Computed values

At the DFT-PBE level, Cd6S5Te (space group P3m1) shows a density ρ of 4.859 g/cm^3, a mean distance to the closest neighbouring atom of 2.584 Å, a unit-cell parameter a of 4.261 Å, a lattice constant c of 20.92 Å and a mean distance d_avg of the 4 nearest atoms from the Cd site of 2.615 Å.

At the DFT-PBEsol level, Co3Ge2SiTa3 (space group P-6) shows a density ρ of 12.20 g/cm^3, a mean distance to the closest neighbouring atom of 2.425 Å, a unit-cell parameter a of 6.196 Å, a lattice constant c of 3.657 Å and a mean distance d_avg of the 15 nearest atoms from the Ta site of 2.867 Å.

At the DFT-PBEsol level, rock-salt lead sulphide shows a density ρ of 7.746 g/cm^3, a mean distance to the closest neighbouring atom of 2.949 Å, a unit-cell parameter a of 5.898 Å and a mean distance d_avg of the 6 nearest atoms from the S site of 2.949 Å. When it is measured, the density is 7.6 g/cm³ (rock salt, 300 K) and a = 5.936 Å (halite, 298 K).

At the DFT-r2SCAN level, BN3ScY (space group Imm2) shows a density ρ of 4.350 g/cm^3, a mean distance to the closest neighbouring atom of 1.931 Å, a unit-cell parameter a of 3.106 Å, a b lattice parameter of 3.833 Å, a lattice constant c of 11.97 Å and a mean distance d_avg of the 6 nearest atoms from the B site of 2.127 Å.